Computed values

We ran PBE on Ca4SO3 (Pm-3m, cubic) and found that its directionally averaged hole effective mass (harmonic mean) is 0.752 m₀, its Hill shear modulus is 59.65 GPa, its Young's modulus E in the Hill approximation is 144.2 GPa, its maximum zone-centre phonon frequency ω_max of the modelled cell is 431.8 1/cm, its ν_VRH is 0.209 and its polycrystalline longitudinal sound velocity is 7.384 km/s.